First-principles data

## Tl2HfCl4F2 (C2/m)
HSE results
calculated least direct gap: 5.23 eV
calculated band gap with spin-orbit coupling: 4.90 eV
calculated least direct gap with spin-orbit coupling: 5.04 eV

## V2MoSiO6 (P1)
HSE results
calculated least direct gap: 1.93 eV

## SnGaBrCl4 (#12)
r2SCAN+rVV10 results
calculated least direct gap: 3.40 eV
calculated band gap with spin-orbit coupling: 3.30 eV

## PtYCa2O6 (#14)
HSE results
calculated least direct gap: 0.90 eV

## Rb2AgHg2Cl8 (C2/m)
r2SCAN+rVV10 results
calculated least direct gap: 0.69 eV
calculated band gap with spin-orbit coupling: 0.67 eV

## PdCo2CsCl8 (#148)
HSE results
calculated least direct gap: 1.47 eV

## Pu2InCsCl8 (#10)
r2SCAN+rVV10 results
calculated least direct gap: 1.10 eV
calculated band gap with spin-orbit coupling: 0.88 eV

## TiNiY2O6 (#14)
HSE results
calculated least direct gap: 4.43 eV

## Sc2O2Te (I4/mmm)
HSE results
calculated least direct gap: 2.49 eV
calculated band gap with spin-orbit coupling: 0.55 eV
calculated least direct gap with spin-orbit coupling: 2.46 eV

## Cd2RbCsF6 (#123)
HSE results
calculated least direct gap: 6.85 eV
calculated band gap with spin-orbit coupling: 5.32 eV

## CdK2Rb2As2 (#166)
HSE results
calculated least direct gap: 1.37 eV
calculated band gap with spin-orbit coupling: 1.19 eV

## LiBa2TcH6 (P-3m1)
HSE results
calculated least direct gap: 2.61 eV
calculated band gap with spin-orbit coupling: 2.50 eV